With HSE06 ΔSCF on r²SCAN+rVV10 geometries, we obtain for a surface O atom (bonded to 2 Hf, and to Nb of the adsorbate; 0.6 Å below the adsorbate-free surface's top heavy atom) beside intact adsorbed NbCl5 on hydroxylated monoclinic HfO2(-111) surface (2.3 terminal OH/nm², 2.3 bridging OH/nm²) (coverage 0.76 per nm²) (remark: its lab check passed, but had no case like this; a bond of the surface opens) an O 1s binding energy (referenced to the vacuum level of the adsorbate-free surface, calibrated to one measured line) of 536.00 eV and a XPS chemical shift of O 1s from the substrate component of 0.80 eV.

Calculations on BaF2 (Fm-3m, #225) (fluorite-type structure, in tension along [100], other stresses relaxed) with DFT-r2SCAN (remark: past the first instability in r2SCAN) yield a length of the most stretched F–F bond at 47.5% tensile strain of 4.568 angstrom, a length of the most stretched F–F bond at 50% tensile strain of 4.646 angstrom, a length of the most stretched F–F bond at 52.5% tensile strain of 4.723 angstrom, a length of the most stretched F–F bond at 55% tensile strain of 4.801 angstrom and a length of the most stretched F–F bond at 57.5% tensile strain of 4.878 angstrom.

Calculations on the (V_O + In_Zn) complex in ZnO (net spin 0 μB at charge +3 and 1 μB at charge +2, in a metastable form at charge +2) with DFT-r2SCAN (remark: one charge is never the lowest (negative U); the pair isn't bound at some charges; one charge would lose its carrier to a band; from an extrapolated curve; such values missed their lab check) yield a Franck–Condon relaxation energy in charge state +2 after a vertical transition from charge state +3 of 1.24 eV.

With HSE06 on r²SCAN geometries, we obtain for an O atom (bonded to 4 In; 3.64 Å from the defect) at an O vacancy (charge +2; the missing O was bonded to 4 In; nearest metals In at 2.1 Å, In at 2.1 Å, In at 2.6 Å, In at 3.0 Å and In at 3.5 Å) in amorphous In2O3 (remark: such values missed their lab check; a learned potential made the glass) a ¹⁷O C_Q of 5.39 MHz.